compound	space group	system	theory	remark	result
C16H4Br4N4	No. 2	-	HSEsol	-	computed smallest direct gap 2.283 eV
BiCN2F	No. 63	-	SevenNet-0 (machine-learned potential)	without LO-TO splitting	maximum zone-center phonon frequency (no LO-TO splitting) 1944 1/cm
Li2TlAsS4	I-42m	+1.5% biaxial strain in the (100) plane	hybrid DFT (HSE06)	-	unit cell dimension c 8.464 Å; D_calc 3.774 g/cm3; avg. NN distance r_NN 2.384 Å; minimum distance from Tl to its nearest neighbors 3.170 Å; d_max from Tl to its first coordination shell 3.464 Å; strain perpendicular to the (100) plane -1.296 %
LaPtPb2	No. 129	-	DFT-PBEsol	-	density of states N(E) averaged over approximately E_F ± 0.2 eV 0.381 states/eV per atom
ScAgOSe	No. 129	-	DFT-PBEsol	doubtful	directional harmonic mean hole mass ⟨1/m_h*⟩⁻¹ 0.538 m0
CoIn2	No. 70	external pressure of 2.5 GPa	r²SCAN+rVV10	-	density of states N(E) averaged over approximately E_F ± 0.4 eV 0.844 states/eV per atom
SnH8	No. 119	external pressure of 1 GPa	DFT (LDA)	-	electron effective mass m* 0.33 m0
ZrNb3Se8	No. 166	ε_biax = -1.2% in the (0001) plane	hybrid DFT (HSE06)	-	density of states N(E) averaged over approximately E_F ± 0.4 eV 0.349 states/eV per atom
LiY2RuO6	No. 14	-	MACE-MPA-0 (machine-learned potential)	-	K_0 120 GPa
NpOSe	P4/nmm	+1.6% uniaxial strain along [100]	MACE-MPA-0 (machine-learned potential)	-	strain energy 1.698 meV atom⁻¹; applied uniaxial stress (σ > 0 for tension) 1.927 GPa
Ir7Mn2	P-31m	-	PET-OMat-S (machine-learned potential)	not the ground state	atomic volume 14.1 Å³/atom
Mn2Fe4CoNi5	No. 25	uniaxial strain ε = +1% along [010]	hybrid DFT (HSE06)	-	magnetization M 2.01 μB per atom